- partially F-terminated AlN(0001) (three F to every four top Al atoms), surface F atom (bonded to Al; 0.1 Å below the adsorbate-free surface's top heavy atom; F-Al 1.66 Å; one of 3 alike) beside intact adsorbed SiH4, coverage 1.00 per nm²: PBEsol ΔSCF on r2SCAN+rVV10 geometries (remark: its lab check passed, but had no case like this; the slab has an unscreened polarization field; the slab's own field lowers the top's lines by roughly 0.55 eV against the substrate's; a bond of the surface opens) F 1s core ionization energy (relative to the vacuum level of the surface with no adsorbate, calibrated using one experimental peak) 690.29 eV
- a-HfO2 with F coverage of 6.7 nm⁻², surface F atom (bonded to Hf; accepting an H bond from F; 1.5 Å below the adsorbate-free surface's top heavy atom) beside intact adsorbed HF, coverage 0.84 per nm²: PBEsol ΔSCF on r2SCAN+rVV10 geometries (remark: its lab check passed, but had no case like this; one small patch, and a learned potential made the glass; the surface is metastable, as it has a lower form; at best metastable, as a reacted form is lower; a bond of the surface opens) F 1s core ionization energy (relative to the vacuum level of the surface with no adsorbate, calibrated using one experimental peak) 691.79 eV